First-principles data

Within r2SCAN+rVV10, the monoclinic Ba2Ag2Sn (11-3) surface [No. 15] is found to have a surface energy of 0.72 J/m2.
Sc2TiO5 [Cmcm] (temperature: 300) was studied in Boltzmann equation in r2SCAN+U, where its mean lattice thermal conductivity at 300 K by the Boltzmann equation in r2SCAN+U equals 10.09 W/(m K), its lattice thermal conductivity in its worst direction at 300 K by the Boltzmann equation in r2SCAN+U equals 8.85 W/(m K), its ratio of the best direction's lattice thermal conductivity to the worst's at 300 K by the Boltzmann equation in r2SCAN+U equals 1.24, its mean width of the phonons, as a share of their frequency, at 300 K by the Boltzmann equation in r2SCAN+U equals 2.36 % and its share of the lattice thermal conductivity that is tunnelling between modes at 300 K by the Boltzmann equation in r2SCAN+U equals 6.71 %.
the monoclinic tin selenohypodiphosphate (10-2) surface [No. 7] was studied in r2SCAN+rVV10, where its surface energy equals 0.29 J/m2.
Within r2SCAN meta-GGA, the (11-1) surface of CuCd2InS4 [Cm] is found to have a surface energy of 0.42 J/m2.
triclinic Ti11O18 [No. 1] (wavelength: 633, thickness: 10) was studied in r2SCAN meta-GGA, where its least plasma energy over polarisations equals 0.94 eV, its ratio of the second-greatest to the greatest of the three principal plasma energies equals 0.83, its width of the clear window above the lowest plasmon equals 1.57 eV, its reflectance at 633 nm equals 51 %, its plasmonic quality −ε1/ε2 at 633 nm equals 0.67 and its lightness L* equals 69.
eta-Hf3N2 (spin-orbit: if heavy) was studied in the bands' velocities (r2SCAN, with PBEsol's spin-orbit correction), where its plasma energy in r2SCAN, with any correction for spin-orbit coupling equals 3.49 eV.
monoclinic GeBr2F2 [No. 15] was studied in strained cells' levels (r2SCAN, without spin-orbit coupling), where its holes' deformation potential equals 0.8 eV.
Within r2SCAN's bands fitted to HSE06's (without spin-orbit coupling), rhombohedral Ca2AsBr [No. 166] (temperature: 900, bands: hse06, carriers: holes, doping: 19) is found to have a band gap of the bands used, in HSE06 of 2.13 eV.
Within r2SCAN with independent particles and r2SCANh's gap, tetragonal Hg2GeSe4 [No. 82] (gap: own, wavelength: 589, thickness: 500) is found to have a spread of the onset of absorption between polarisations of 0.08 eV, an absorption coefficient at 589 nm of 6.14 per μm, a limiting solar efficiency of a film 500 nm thick of 31.5 % and an electronic permittivity by independent particles of 8.57.
hexagonal Ti10Ge3As3 [No. 189] was studied in r2SCAN meta-GGA, where its London penetration depth without defects in r2SCAN, with any correction for spin-orbit coupling equals 97 nm, its coherence length without defects in r2SCAN, with any correction for spin-orbit coupling equals 1159 nm, its product of λ and the phonons' mean square energy equals 188 meV² and its logarithmic mean energy of the phonons that couple in r2SCAN, with any correction for spin-orbit coupling equals 18.1 meV.
orthorhombic K2Cu5Te5 [No. 63] was studied in r2SCAN+rVV10, where its density equals 5.70 g/cm³, its energy above competing phases equals -2 meV/atom, its cohesive energy equals 3.34 eV/atom and its states at Fermi level equals 0.19 per eV per atom.
Within r2SCAN meta-GGA, cubic RaB6 [No. 221] is found to have a lattice thermal conductivity along a at 300 K by the Boltzmann equation in r2SCAN of 46.64 W/(m K), a lattice thermal conductivity along b at 300 K by the Boltzmann equation in r2SCAN of 46.64 W/(m K), a lattice thermal conductivity along c at 300 K by the Boltzmann equation in r2SCAN of 46.64 W/(m K), a free path beyond which half of the heat is carried at 300 K by the Boltzmann equation in r2SCAN of 265.7 nm, a mean lattice thermal conductivity with one isotope of each element at 300 K by the Boltzmann equation in r2SCAN of 51.80 W/(m K) and a share of the heat-carrying phonons' scattering that is by four-phonon collisions at 300 K by the Boltzmann equation in r2SCAN of 4.3 %.